DFT results

MgBeSn2As4 (space group I-4) was studied in r²SCAN, where its formation enthalpy equals -0.31 eV atom⁻¹.
Within r2SCAN+D4, the (0001) facet of GeAs2Se4 (space group R-3m) is found to have a γ_surf of 0.14 J m⁻².
Within r2SCAN+rVV10, the (10-1) facet of Pb6Se5 (space group C2/m) is found to have an IP of 3.94 eV.
Within GGA-PBEsol, Sc3Mg4Al (space group Immm) is found to have a formation enthalpy of -0.13 eV atom⁻¹.